Compound & Case & Method & Remark & Result \\
\hline
elementary step SiHCH3* + * → SiCH3* + H* on NbSi2(10-12) with Si termination & - & rev-vdW-DF2 & not checked against measurements & ΔE of reaction with adsorbates at infinite separation -0.36 eV \\
1T-PtS2 monolayer, free-standing, with one top-side S point vacancy and one Ga atom & where it lands from below & r2SCAN+rVV10 & - & Bader charge on the Ga atom 0.65 e; local magnetic moment on the Ga atom from Hirshfeld partitioning 0.00 μ_B; total spin moment of the cell 1 μ_B; minimum Ga–S distance 2.64 angstrom; minimum Ga–Pt distance 2.95 angstrom \\
the Σ37 (743)[-111] symmetric tilt grain boundary in fcc Al & - & PBEsol & the same calculation in r2SCAN missed its lab check & σGB (grain boundary energy) 0.545 J m-2 \\
diffusion of the Al vacancy along the (01-12) twin boundary in corundum Al2O3 & charge -3 & DD-PBE0 & not checked against measurements; no finite-size charge correction & migration activation energy Ea,m parallel to [2-1-10] 0.87 eV; migration activation energy Ea,m parallel to [01-1-1] 1.03 eV; lowest-direction migration energy relative to bulk -1.37 eV \\